DFT results

| formula | space group | case | theory | remark | result |
|---|---|---|---|---|---|
| La5YAu4Cd2 | I4mm, tetragonal | - | MACE-MPA-0 (machine-learned potential) | - | V/N 27.6 Å^3/atom |
| Cu2ScInS3Te | P1, triclinic | - | DFT-PBEsol | - | E_f -0.73 eV atom⁻¹ |
| WRuRhPt | Pmmm | - | DFT-PBEsol | without LO-TO splitting | top zone-centre optical mode 211 cm-1 |
| Cd3In3P3SeS2 | Cm, monoclinic | - | DFT-r2SCAN | - | theoretical bandgap 1.09 eV |
| InGaAl2SbAs3 | Cm, monoclinic | - | DFT-PBEsol | - | longitudinal sound speed in the polycrystalline material 4.683 km/s; S-wave velocity of the polycrystalline material 2.620 km/s; Debye temperature from elastic constants 294.8 K |
| BaSrPb2Sb2O | Imm2, orthorhombic | - | DFT (LDA) | - | E_f -1.08 eV atom⁻¹ |
| AuAl | P213, cubic | at the lattice parameters of PdAl | EAM (force field) | - | lowest zone-centre optic mode frequency (negative when imaginary) 41.07 cm-1 |
| CoCuAu8 | Cmmm, orthorhombic | - | DFT-r2SCAN | not the ground state; without LO-TO splitting | top zone-centre optical mode 201 cm-1 |
| MgZrIrCu | F-43m, cubic | - | rMGGAC | - | DOS near E_F (about ±0.2 eV) 0.606 states/eV per atom; Fermi velocity averaged over the Fermi surface 4.377 10⁵ m/s |
| Pt6SnPb5 | R32, rhombohedral | - | DFT-HSE06 | - | lowest zone-centre optic mode frequency (negative when imaginary) 54.21 cm-1 |
| NaCdPO4 | I-4 | - | HSE06+BSE | - | lowest direct exciton binding energy 1.208 eV; lowest bright exciton energy 4.499 eV; 589 nm refractive index with excitonic contributions included 1.669 |
| Cd2SeTe | Pmmn | - | vdW-DF3-opt1 | doubtful: it includes the strain energy of another functional's geometry | E_f -0.36 eV atom⁻¹ |
| TaAu3 | P-6m2, hexagonal | - | DFT-HSE06 | - | V/N 17.7 Å^3/atom |
| Ru2Si3 | I4/mmm, tetragonal | - | r2SCAN+D3(BJ) | - | DOS near E_F (about ±0.2 eV) 0.400 states/eV per atom; degree of spin polarisation around E_F -15.01 %; largest local magnetic moment (spin contribution) 0.580 Bohr magnetons |
| In2GaN2As | P3m1, trigonal | - | MACE-MPA-0 (machine-learned potential) | - | lowest zone-centre optic mode frequency (negative when imaginary) 56.27 cm-1 |
| Sr3GeO5 | P-43m, cubic | - | DFT-r2SCAN | - | theoretical bandgap 2.83 eV |
| Sc3GaAlN5 | R3m, rhombohedral | - | DFT-HSE06 | - | E_f -1.38 eV atom⁻¹ |
| Ba4MgAl | P4/mmm, tetragonal | at the lattice parameters of Ba4MgIn | DFT-HSE06 | - | lowest zone-centre optic mode frequency (negative when imaginary) 25.99 cm-1 |
| MgRh3B | Pm-3m, cubic | - | MACE-MPA-0 (machine-learned potential) | - | G_H 81.73 GPa; VRH Young's modulus 211.3 GPa; elastic modulus C11 320.6 GPa; elastic modulus C12 94.78 GPa; elastic modulus C44 65.67 GPa; VRH Poisson's ratio 0.293 |
| Li4OBr2 | I4/mmm, tetragonal | - | DFT-r2SCAN | - | lowest zone-centre optic mode frequency (negative when imaginary) 89.09 cm-1 |
| YAgOSe | R-3m, rhombohedral | - | DFT-r2SCAN | - | harmonic average of the effective mass of holes over crystal directions 0.958 m0 |
| Tl2MnCl5Br | I4mm, tetragonal | - | r2SCAN0 | - | magnetic moment 0.33 μB per atom |
| CaLaRh2 | Fm-3m, cubic | - | SevenNet-0 (machine-learned potential) | - | E_f -0.56 eV atom⁻¹ |
| Ti3GaB4 | Pmmm, orthorhombic | - | PET-OMAD-S (machine-learned potential) | without LO-TO splitting | top zone-centre optical mode 884 cm-1 |
| Rh2AlB2 | I4/mmm, tetragonal | - | r2SCAN+D3(BJ)-ATM | - | (ρλ)_c 31.42 10⁻¹⁶ Ω m² |
| MgY2Cu | P4mm | - | DFT-r2SCAN | - | E_f -0.03 eV atom⁻¹ |
| Rh2PtNiAl4 | R-3m | - | DFT-HSE06 | without LO-TO splitting | top zone-centre optical mode 335 cm-1 |
| Mg4HfGe3O12 | P-1, triclinic | - | DFT-r2SCAN | - | m_e* 0.44 m0 |
| MgZr2N | R3m | - | DFT-PBEsol | - | DOS near E_F (about ±0.2 eV) 0.695 states/eV per atom; Fermi velocity averaged over the Fermi surface 3.243 10⁵ m/s; G_H 51.77 GPa; VRH Young's modulus 132.3 GPa; elastic modulus C11 189.4 GPa; elastic modulus C12 52.09 GPa |
| Nb4InC2O | P-6m2, hexagonal | - | DFT (LDA) | doubtful: it includes the strain energy of another functional's geometry | E_f -0.95 eV atom⁻¹ |
| RbFeIrAs2 | I-4m2 | - | optB88-vdW | doubtful | V/N 22.0 Å^3/atom |
| In2LuAlS6 | R3, rhombohedral | at the lattice parameters of Y2LuAlS6 | DFT-r2SCAN | - | ε(0) 21.2 |